DFT results

DFT-r2SCAN gives Mn4Zn3GaGe4 (Amm2, #38) a mass density of 7.215 g/cm^3, a mean NN distance of 2.518 Å, a unit cell dimension a of 5.434 Å, a b-axis length of 5.436 Å, a cell parameter along the c axis of 12.09 Å and a Ga–neighbour distance averaged over the 9 closest atoms of 2.666 Å.
DFT-PBEsol gives Ca6Te2S3Se (C2, #5) a hole effective mass mh* harmonically averaged over directions of 0.412 m0, a polycrystalline shear modulus in the Voigt-Reuss-Hill approximation of 33.28 GPa, a VRH Young's modulus of 81.83 GPa, a Poisson's ratio (Hill) of 0.230 and a longitudinal acoustic velocity (polycrystalline average) of 5.125 km s⁻¹.
r2SCAN+D3(BJ) predicts that SnSiC (Imm2, #44) (on the lattice of GeSiC) has an average DOS within approximately ±0.2 eV of the Fermi level of 0.143 states/eV per atom.
Stillinger-Weber (force field) gives Zn3S2Te (I-4m2) a bulk modulus B0 of 90 GPa.